First-principles data

When the (110) surface of CaLa5 (P4/mmm) (10.3 Å film) is calculated with r2SCAN, the work function is 2.7 eV.
When tetragonal Rh₂AgSi (P4/mmm) is calculated with HSE06, the density of states within about 0.4 eV of the Fermi level is 0.330 states/eV per atom.
When a substitutional Ge impurity at the Ga site in tetragonal Ga₂S₃ (I4₁md) (1 in every 16 substituted) is calculated with optPBE-vdW, the net spin moment of the cell is 0.999 μB and the largest spin moment on one atom is 0.178 μB.
We ran MACE-MPA-0 (machine-learned potential) on tetragonal Ti₈AgAuGa₆ (I4/mmm) and found that its transverse speed of sound in a polycrystal is 2.967 km/s and its elastic Debye temperature is 390.4 K.